First-principles data

## InGaZnO4 in the amorphous state, Zn atom (neighbours O at 1.96, 1.98, 2.06, 2.16 and 2.27 Å; nearest metal Ga at 2.95 Å; 2.64 Å from the defect) at interstitial H (charge +1; as a hydroxyl; nearest metals Ga at 2.3 Å, Zn at 2.6 Å, In at 2.8 Å, In at 2.9 Å and In at 3.0 Å)
LAK on r²SCAN geometries results
remark: such values missed their lab check; a learned potential made the glass; includes a lasting rearrangement of the glass
quadrupole coupling C_Q of ⁶⁷Zn: -20.2 MHz
field-gradient asymmetry η: 0.75